Simulation summary

Compound & Symmetry & Case & Method & Remark & Result \\
\hline
β-Sn$_{3}$N$_{4}$ & - & - & MACE-MPA-0 (machine-learned potential) & - & volume 17.1 Å³/atom \\
ScGa$_{3}$O$_{6}$ (scandium gallium oxide) & Cm, no. 8 & +3% biaxial strain in the (001) plane & DFT-LDA & doubtful & hole effective mass (harmonic mean over directions) 1.022 m_e \\